Formula  System  Method  Remark  Result
the reaction CH2CHCH2* + O* → CH2CHCH* + OH* on Ru(0001)  -  harmonic transition-state theory on r2SCAN+rVV10//rev-vdW-DF2  the same calculation in rev-vdW-DF2 missed its lab check on barriers  log10 k_fwd (s⁻¹ per site, unit coverages) at 200 °C -2.0; log10 k_fwd (s⁻¹ per site, unit coverages) at 300 °C 0.7; log10 k_fwd (s⁻¹ per site, unit coverages) at 400 °C 2.5; log10 of the reverse rate constant in s⁻¹ at 300 °C, per site at unit coverages 3.9
the reaction CC(CF3)O* → CF3CO* + C* on Rh(111)  -  harmonic transition-state theory on RPBE//rev-vdW-DF2  -  log10 k_fwd (s⁻¹) at 200 °C 5.9; log10 k_fwd (s⁻¹) at 300 °C 7.1; log10 k_fwd (s⁻¹) at 400 °C 8.0; log10 of the reverse rate constant in s⁻¹ at 300 °C, per site at unit coverages 6.9
the reaction CHCHCCHCHO* → CHCHCCHCO* + H* on Cu(111)  -  harmonic transition-state theory on r2SCAN+rVV10//rev-vdW-DF2  the same calculation in rev-vdW-DF2 missed its lab check on barriers  log10 k_fwd (s⁻¹) at 200 °C 5.4; log10 k_fwd (s⁻¹) at 300 °C 6.8; log10 k_fwd (s⁻¹) at 400 °C 7.8; log10 of the reverse rate constant in s⁻¹ at 300 °C, per site at unit coverages 8.7
the reaction SiCH3* → CH3* + Si* on Al-terminated θ-CuAl2(001)  -  harmonic transition-state theory on r2SCAN+rVV10//rev-vdW-DF2  the same calculation in rev-vdW-DF2 missed its lab check on barriers  log10 k_fwd (s⁻¹) at 200 °C 4.1; log10 k_fwd (s⁻¹) at 300 °C 5.6; log10 k_fwd (s⁻¹) at 400 °C 6.7; log10 of the reverse rate constant in s⁻¹ at 300 °C, per site at unit coverages 3.7
the reaction BHF* → BF* + H* on Mo(111)  -  harmonic transition-state theory on optB88-vdW//rev-vdW-DF2  the same calculation in rev-vdW-DF2 missed its lab check on barriers  log10 k_fwd (s⁻¹) at 200 °C 11.9; log10 k_fwd (s⁻¹) at 300 °C 12.1; log10 k_fwd (s⁻¹) at 400 °C 12.3; log10 of the reverse rate constant in s⁻¹ at 300 °C, per site at unit coverages 9.0
the reaction Al(CH3)2(Cp)* → Al(CH3)(Cp)* + CH3* on Al-terminated γ-TiAl(110)  -  harmonic transition-state theory on rev-vdW-DF2  this method missed its lab check on barriers; the saddle has no imaginary mode on a rigid slab  log10 k_fwd (s⁻¹) at 200 °C 12.4; log10 k_fwd (s⁻¹) at 300 °C 12.5; log10 k_fwd (s⁻¹) at 400 °C 12.5; log10 of the reverse rate constant in s⁻¹ at 300 °C, per site at unit coverages 10.5; log10 γ at 300 °C, γ = reaction probability per gas-surface collision 0.0
the reaction MoOCl4* → MoCl4* + O* on Si-terminated Mo3Si(110)  -  harmonic transition-state theory on rev-vdW-DF2  this method missed its lab check on barriers  log10 k_fwd (s⁻¹) at 200 °C 8.1; log10 k_fwd (s⁻¹) at 300 °C 8.9; log10 k_fwd (s⁻¹) at 400 °C 9.6; log10 of the reverse rate constant in s⁻¹ at 300 °C, per site at unit coverages 7.6; log10 γ at 300 °C, γ = reaction probability per gas-surface collision 0.0
the reaction CH* → C* + H* on Al/Ni-terminated NiAl(110)  -  harmonic transition-state theory on r2SCAN+rVV10//rev-vdW-DF2  the same calculation in rev-vdW-DF2 missed its lab check on barriers  log10 k_fwd (s⁻¹) at 200 °C 2.8; log10 k_fwd (s⁻¹) at 300 °C 4.7; log10 k_fwd (s⁻¹) at 400 °C 6.0; log10 of the reverse rate constant in s⁻¹ at 300 °C, per site at unit coverages 5.0
Ta(NH2)F2* → Ta(HF)(NH)F* on the N-terminated ε-TaN(10-11) surface  -  harmonic transition-state theory on RPBE//rev-vdW-DF2  -  log10 k_fwd (s⁻¹) at 200 °C -6.4; log10 k_fwd (s⁻¹) at 300 °C -2.9; log10 k_fwd (s⁻¹) at 400 °C -0.4; log10 of the reverse rate coefficient in s⁻¹ at 300 °C 9.1
the reaction Mo(C6H6)* → Mo(cyclo[CCHCHCHCHCH])* + H* on Si-terminated tetragonal MoSi2(112)  -  harmonic transition-state theory on optB88-vdW//rev-vdW-DF2  the same calculation in rev-vdW-DF2 missed its lab check on barriers  log10 k_fwd (s⁻¹) at 200 °C -5.7; log10 k_fwd (s⁻¹) at 300 °C -2.4; log10 k_fwd (s⁻¹) at 400 °C -0.1; log10 of the reverse rate constant in s⁻¹ at 300 °C, per site at unit coverages -4.2
reaction Ir(chd)* → Ir* + chd* on Ir(211)  chd: 1,3-cyclohexadiene  harmonic transition-state theory on optB88-vdW//rev-vdW-DF2  the same calculation in rev-vdW-DF2 missed its lab check on barriers; the barrier may be far too high, as the path may not begin at the reactant's lowest pose; DFT didn't follow the whole path  log10 k_fwd (s⁻¹) at 200 °C 4.7; log10 k_fwd (s⁻¹) at 300 °C 6.3; log10 k_fwd (s⁻¹) at 400 °C 7.4; log10 of the reverse rate constant in s⁻¹ at 300 °C, per site at unit coverages 5.5
splitting of chemisorbed Nb(CH3)3Cl2 into adsorbed Nb(CH2)(CH3)2Cl2 and a hydrogen adatom on Si-terminated NbSi2(10-12)  -  harmonic transition-state theory on RPBE//rev-vdW-DF2  the barrier may be too low, as DFT didn't follow the whole path; the reactant is unbound in this method, so this means little  log10 k_fwd (s⁻¹) at 200 °C 8.7; log10 k_fwd (s⁻¹) at 300 °C 9.5; log10 k_fwd (s⁻¹) at 400 °C 10.0
NH* + O* → OH* + N* on the aluminum-terminated (100) surface of RuAl  -  harmonic transition-state theory on RPBE//rev-vdW-DF2  a lower minimum lies just before the saddle  log10 k_fwd (s⁻¹ per site, unit coverages) at 200 °C 5.7; log10 k_fwd (s⁻¹ per site, unit coverages) at 300 °C 6.9; log10 k_fwd (s⁻¹ per site, unit coverages) at 400 °C 7.7
reaction Al(CH3CH(CH2)CH3)(N(CH3)2)* → Al(CH3CH(CH2)CH3)* + N(CH3)2* on Al/Sc-terminated Al3Sc(111)  -  harmonic transition-state theory on rev-vdW-DF2  this method missed its lab check on barriers  log10 k_fwd (s⁻¹) at 200 °C 5.8; log10 k_fwd (s⁻¹) at 300 °C 7.1; log10 k_fwd (s⁻¹) at 400 °C 8.0; log10 of the reverse rate constant in s⁻¹ at 300 °C, per site at unit coverages 10.1
the reaction cyclo[C(CH2CH3)(SiI2)CHCHCHCH]* → cyclo[C(CH2CH3)(SiI)CHCHCHCH]* + I* on Si-terminated CoSi2(111)  -  harmonic transition-state theory on optB88-vdW//rev-vdW-DF2  the same calculation in rev-vdW-DF2 missed its lab check on barriers; the saddle has no imaginary mode on a rigid slab  log10 k_fwd (s⁻¹) at 200 °C 12.2; log10 k_fwd (s⁻¹) at 300 °C 12.2; log10 k_fwd (s⁻¹) at 400 °C 12.3; log10 of the reverse rate constant in s⁻¹ at 300 °C, per site at unit coverages 7.7
COOH* dissociation to COH* + O* at the (111) surface of nickel  -  harmonic transition-state theory on r2SCAN+rVV10//rev-vdW-DF2  the same calculation in rev-vdW-DF2 missed its lab check on barriers  log10 k_fwd (s⁻¹) at 200 °C 1.2; log10 k_fwd (s⁻¹) at 300 °C 3.2; log10 k_fwd (s⁻¹) at 400 °C 4.6; log10 of the reverse rate constant in s⁻¹ at 300 °C, per site at unit coverages 1.6
reaction Ir(acac)(CO)* → Ir(acac)* + CO* on Al/Ir-terminated IrAl(110)  acac: acetylacetonate  harmonic transition-state theory on rev-vdW-DF2  this method missed its lab check on barriers; the barrier may be far too high, as the path may not begin at the reactant's lowest pose  log10 k_fwd (s⁻¹) at 200 °C 6.0; log10 k_fwd (s⁻¹) at 300 °C 7.5; log10 k_fwd (s⁻¹) at 400 °C 8.6; log10 of the reverse rate constant in s⁻¹ at 300 °C, per site at unit coverages 8.2
reaction Ti(CH3CH(CH3)O)N* → TiN* + CH3CH(CH3)O* on N/Ti-terminated TiN(100)  -  harmonic transition-state theory on optB88-vdW//rev-vdW-DF2  the same calculation in rev-vdW-DF2 missed its lab check on barriers  log10 k_fwd (s⁻¹) at 200 °C -4.3; log10 k_fwd (s⁻¹) at 300 °C -1.3; log10 k_fwd (s⁻¹) at 400 °C 0.8; log10 of the reverse rate constant in s⁻¹ at 300 °C, per site at unit coverages 8.5
Ir(PF3)4* → Ir(PF3)3* + PF3* over the Si-terminated (011) facet of IrSi (b < a < c)  -  harmonic transition-state theory on r2SCAN+rVV10//rev-vdW-DF2  the same calculation in rev-vdW-DF2 missed its lab check on barriers  log10 k_fwd (s⁻¹) at 200 °C 11.2; log10 k_fwd (s⁻¹) at 300 °C 11.4; log10 k_fwd (s⁻¹) at 400 °C 11.6; log10 of the reverse rate constant in s⁻¹ at 300 °C, per site at unit coverages -7.6
the reaction SiH3SiH* → SiH3* + SiH* on Ni-terminated δ-Ni2Si(100) (axes b < a < c)  -  harmonic transition-state theory on r2SCAN+rVV10//rev-vdW-DF2  the same calculation in rev-vdW-DF2 missed its lab check on barriers  log10 k_fwd (s⁻¹) at 200 °C 8.7; log10 k_fwd (s⁻¹) at 300 °C 9.3; log10 k_fwd (s⁻¹) at 400 °C 9.8; log10 of the reverse rate constant in s⁻¹ at 300 °C, per site at unit coverages 5.1
F atom transfer from adsorbed SiFI2 to the Si-terminated C54-TiSi2(111) surface, leaving SiI2*  -  harmonic transition-state theory on r2SCAN+rVV10//rev-vdW-DF2  the same calculation in rev-vdW-DF2 missed its lab check on barriers  log10 k_fwd (s⁻¹) at 200 °C 6.5; log10 k_fwd (s⁻¹) at 300 °C 7.6; log10 k_fwd (s⁻¹) at 400 °C 8.3; log10 of the reverse rate constant in s⁻¹ at 300 °C, per site at unit coverages 9.9
the reaction Co(CH2CHCH2)(CO)* → Co(CO)* + CH2CHCH2* on Co(0001)  -  harmonic transition-state theory on optB88-vdW//rev-vdW-DF2  the same calculation in rev-vdW-DF2 missed its lab check on barriers; DFT didn't follow the whole path  log10 k_fwd (s⁻¹) at 200 °C 6.8; log10 k_fwd (s⁻¹) at 300 °C 7.7; log10 k_fwd (s⁻¹) at 400 °C 8.4; log10 of the reverse rate constant in s⁻¹ at 300 °C, per site at unit coverages 8.8
splitting of chemisorbed AlH2F into adsorbed AlHF and a hydrogen adatom on Al-terminated Al3Ti(110)  -  harmonic transition-state theory on RPBE//rev-vdW-DF2  -  log10 k_fwd (s⁻¹) at 200 °C 9.7; log10 k_fwd (s⁻¹) at 300 °C 10.4; log10 k_fwd (s⁻¹) at 400 °C 10.8; log10 of the reverse rate constant in s⁻¹ at 300 °C, per site at unit coverages 11.0; log10 γ at 300 °C, γ = reaction probability per gas-surface collision 0.0
splitting of chemisorbed COH into adsorbed CO and a hydrogen adatom on Si-terminated NiSi2(111)  -  harmonic transition-state theory on RPBE//rev-vdW-DF2  -  log10 k_fwd (s⁻¹) at 200 °C 8.5; log10 k_fwd (s⁻¹) at 300 °C 9.3; log10 k_fwd (s⁻¹) at 400 °C 9.8; log10 of the reverse rate constant in s⁻¹ at 300 °C, per site at unit coverages 0.1